Computed values

| formula | space group | system | functional | theoretical band gap [eV] |
|---|---|---|---|---|
| Sc6ZnSe5 | C2/m | - | r2SCAN | 0.00 |
| In2GaN3 | P-3m1 | (10-10) surface, 8.3 Å film | PBEsol | 0.00 |
| Nb9Ta | P4/mmm, No. 123 | - | HSE12s | 0.00 |
| WTaTi (11-20) surface | P3m1, No. 156 | 11.3-Å-thick slab | HSE06 | 0.00 |